Relaxed structures from a DFT study of Ge at the coincidence interface of Cu(111) with β-Si3N4(0001)

They can include metastable forms and reference structures, such as a clean host or a free molecule. Learned potentials proposed many of the starting structures, and made any amorphous part.

A slab (Cu60GeN32Si24), relaxed in r2SCAN with the first 23 atoms held:
117
Lattice="7.5849 0 0 -3.7924 6.5687 0 0 0 37.65" pbc="T T F"
N 2.398 0.211 15.464
N 6.218 1.977 15.464
Si 0.215 2.674 15.516
N 0.006 4.386 15.549
N 2.779 4.402 15.464
Si -1.581 5.061 15.516
Si 1.384 5.423 15.516
Si 2.376 1.151 16.909
Si 5.415 1.488 16.909
N 1.024 2.183 16.947
N 3.798 2.197 16.91
Si 3.604 3.951 16.909
N -2.411 4.607 16.947
N 1.406 6.37 16.947
Cu 0.073 2.856 18.585
Cu -1.353 5.094 18.585
Cu 1.298 5.21 18.585
Cu 3.698 0.677 18.944
Cu 5.165 2.87 18.944
Cu 2.532 3.043 18.944
Cu 1.276 0.68 18.962
Cu 6.373 0.77 18.962
Cu 3.747 5.14 18.962
Ge 6.628 0.91 5.362
N -0.054 4.653 6.433
Si 1.492 5.629 6.634
N 2.217 0.386 6.706
N -0.915 2.058 6.838
N 2.263 4.077 6.888
Si -1.493 5.365 6.924
Si 0.603 3.171 7.057
N 3.913 2.184 8.072
Si 3.499 3.848 8.121
N -2.472 4.631 8.124
Si 2.465 1.191 8.16
Si 5.549 1.589 8.155
N 1.511 6.434 8.195
N 1.155 2.274 8.41
N 0.004 4.424 9.546
N 2.41 0.235 9.649
N 2.817 4.413 9.648
Si -1.609 5.093 9.641
Si 1.431 5.455 9.62
N 6.247 2.012 9.695
Si 0.236 2.703 9.756
Si 2.427 1.171 11.109
Si 5.391 1.521 11.11
N 3.807 2.204 11.094
Si 3.603 3.919 11.097
N -2.397 4.624 11.104
N 1.425 6.364 11.106
N 1.035 2.201 11.185
N 2.398 0.226 12.566
N 6.21 1.967 12.577
Si 0.205 2.675 12.612
N 0.011 4.39 12.565
N 2.806 4.413 12.561
Si -1.573 5.075 12.571
Si 1.4 5.423 12.566
Si 2.412 1.169 14.02
Si 5.38 1.505 14.021
N 3.798 2.2 14.041
Si 3.606 3.918 14.015
N -2.397 4.619 14.028
N 1.409 6.354 14.031
N 1.014 2.186 14.051
Cu 0.005 4.387 20.654
Cu -1.215 2.215 20.94
Cu 1.266 2.21 20.926
Cu -2.512 4.383 20.927
Cu 2.494 4.416 20.939
Cu -1.267 6.528 20.939
Cu 1.258 6.567 20.927
Cu 0.004 0.008 20.982
Cu 3.797 2.197 20.958
Cu 0.002 1.477 23.006
Cu 2.522 1.46 22.987
Cu 5.067 1.471 22.989
Cu -1.251 3.67 22.96
Cu 1.244 3.67 22.956
Cu 3.783 3.669 22.988
Cu -2.528 5.843 23.007
Cu -0.002 5.832 22.959
Cu 2.52 5.85 23.005
Cu 3.791 0.737 25.037
Cu -0.003 2.937 25.05
Cu 2.515 2.931 25.035
Cu 5.053 2.938 25.036
Cu 1.252 5.121 25.049
Cu 1.254 0.742 25.061
Cu 6.318 0.737 25.062
Cu -1.266 5.116 25.051
Cu 3.79 5.125 25.061
Cu 2.519 0.012 27.103
Cu 5.047 0.011 27.11
Cu 7.574 0.013 27.141
Cu -1.272 2.205 27.1
Cu 1.252 2.206 27.111
Cu 3.782 2.203 27.096
Cu -2.535 4.395 27.112
Cu -0.011 4.392 27.124
Cu 2.516 4.394 27.1
Cu 2.497 1.465 29.137
Cu 5.059 1.467 29.137
Cu 3.776 3.685 29.137
Cu -0.016 1.512 29.185
Cu -1.263 3.674 29.186
Cu 1.234 3.676 29.188
Cu -2.512 5.839 29.184
Cu -0.016 5.836 29.186
Cu 2.482 5.835 29.187
Cu 1.247 0.746 31.134
Cu 6.308 0.743 31.135
Cu 3.779 0.787 31.123
Cu 2.553 2.912 31.123
Cu 5.005 2.912 31.122
Cu 3.781 5.127 31.135

A slab (Cu60GeN32Si24), relaxed in r2SCAN with the first 23 atoms held:
117
Lattice="7.5849 0 0 -3.7924 6.5687 0 0 0 37.65" pbc="T T F"
N 2.398 0.211 15.464
N 6.218 1.977 15.464
Si 0.215 2.674 15.516
N 0.006 4.386 15.549
N 2.779 4.402 15.464
Si -1.581 5.061 15.516
Si 1.384 5.423 15.516
Si 2.376 1.151 16.909
Si 5.415 1.488 16.909
N 1.024 2.183 16.947
N 3.798 2.197 16.91
Si 3.604 3.951 16.909
N -2.411 4.607 16.947
N 1.406 6.37 16.947
Cu 0.073 2.856 18.585
Cu -1.353 5.094 18.585
Cu 1.298 5.21 18.585
Cu 3.698 0.677 18.944
Cu 5.165 2.87 18.944
Cu 2.532 3.043 18.944
Cu 1.276 0.68 18.962
Cu 6.373 0.77 18.962
Cu 3.747 5.14 18.962
Ge 1.297 3.688 5.353
N 0.199 5.225 6.182
Si 0.426 1.642 6.716
N 2.691 4.59 6.717
N 1.869 0.497 6.763
N 6.349 1.026 6.819
Si -1.307 5.516 6.859
Si 1.701 5.951 6.883
N 3.837 2.296 8.013
Si 3.63 4.029 8.024
N -2.238 4.621 8.043
Si 2.42 1.302 8.248
Si 5.373 1.503 8.232
N 0.985 2.227 8.286
N 1.116 6.435 8.418
N 2.867 4.483 9.581
Si -1.549 5.098 9.637
N 2.377 0.259 9.652
N 6.187 2.003 9.666
Si 0.178 2.694 9.689
N 0.009 4.391 9.695
Si 1.387 5.406 9.723
Si 2.396 1.182 11.123
Si 5.369 1.52 11.123
N 1 2.198 11.134
N 3.784 2.213 11.068
Si 3.611 3.939 11.067
N -2.393 4.635 11.082
N 1.425 6.367 11.161
N 2.805 4.406 12.543
N 2.386 0.23 12.564
N 6.199 1.985 12.57
Si 0.2 2.683 12.592
N 0.009 4.396 12.593
Si -1.576 5.075 12.568
Si 1.4 5.42 12.601
Si 2.406 1.17 14.024
Si 5.38 1.512 14.025
N 1.008 2.186 14.035
N 3.795 2.197 14.031
Si 3.604 3.916 14.011
N -2.403 4.622 14.022
N 1.417 6.361 14.044
Cu 0.011 4.384 20.653
Cu -1.209 2.213 20.939
Cu 1.273 2.207 20.927
Cu -2.506 4.381 20.926
Cu 2.501 4.412 20.942
Cu -1.261 6.525 20.94
Cu 1.264 6.564 20.926
Cu 0.009 0.006 20.981
Cu 3.803 2.194 20.958
Cu 0.012 1.472 23.006
Cu 2.533 1.454 22.988
Cu 5.077 1.466 22.988
Cu -1.24 3.665 22.959
Cu 1.256 3.664 22.958
Cu 3.794 3.664 22.988
Cu -2.517 5.838 23.006
Cu 0.009 5.826 22.959
Cu 2.53 5.845 23.005
Cu 3.807 0.729 25.037
Cu 2.531 2.923 25.036
Cu 5.069 2.93 25.036
Cu 1.268 5.113 25.049
Cu 1.269 0.734 25.062
Cu 6.334 0.73 25.062
Cu 0.013 2.929 25.05
Cu -1.251 5.109 25.05
Cu 3.805 5.118 25.061
Cu 0.008 0.005 27.141
Cu 2.537 0.003 27.102
Cu 5.065 0.002 27.111
Cu -1.254 2.197 27.1
Cu 1.271 2.198 27.111
Cu 3.8 2.194 27.096
Cu -2.517 4.386 27.112
Cu 0.008 4.384 27.124
Cu 2.535 4.386 27.101
Cu 2.517 1.456 29.137
Cu 5.08 1.457 29.137
Cu 3.796 3.675 29.137
Cu 0.004 1.503 29.185
Cu -1.244 3.665 29.186
Cu 1.254 3.667 29.188
Cu -2.493 5.83 29.184
Cu 0.004 5.827 29.186
Cu 2.502 5.825 29.187
Cu 1.267 0.736 31.134
Cu 6.328 0.734 31.136
Cu 3.799 0.778 31.123
Cu 2.572 2.903 31.124
Cu 5.024 2.903 31.123
Cu 3.801 5.117 31.135
